DFT results

Compound; Case; Method; Remark; ¹⁷O quadrupolar coupling constant C_Q [MHz]
a-InGaZnO4 (cooling rate 270 K/ps); "O atom (bonded to 3 In and 1 Zn; 3.07 Å from the defect) at an O vacancy (charge 0; the missing O was bonded to 2 In, 1 Ga and 1 Zn; nearest metals Ga at 1.6 Å, In at 1.9 Å, Zn at 2.0 Å, In at 2.3 Å and In at 3.6 Å)"; HSE06 on r2SCAN geometries; "such values missed their lab check; a learned potential made the glass"; 3.66